Q: What does rev-vdW-DF2 give for the reaction SiH2Cl2* → SiH2Cl* + Cl* on Si-terminated Mo3Si(110) precovered with 3.0 CO per nm² (1.35 nm² cell)?
A: The TS Si···Cl distance (bond cleavage) is 2.73 angstrom, the absolute value of the transition-state imaginary frequency, frozen slab is 82 cm^-1, the net Bader charge of the adsorbate at the transition state is -0.82 e and the E$_{ZPE}$(TS) − E$_{ZPE}$(IS) is -0.03 eV.